First-principles data

orthorhombic Hf4Cu4Ge2Si2BiSb3 (space group Fmm2) was studied in HSE06 hybrid DFT (remark: doubtful: it includes the strain energy of another functional's geometry), where its mixing energy relative to Hf2Cu2GeSiSb2 and Hf2Cu2GeSiBi2 in the P-4m2 structure equals 2.164 meV/atom.
Within LDA+SOC, orthorhombic Hf4Cu4Ge2Si2Bi3Sb (space group Fmm2) (remark: doubtful: it includes the strain energy of another functional's geometry) is found to have a mixing energy relative to Hf2Cu2GeSiSb2 and Hf2Cu2GeSiBi2 in the P-4m2 structure of 1.871 meV/atom.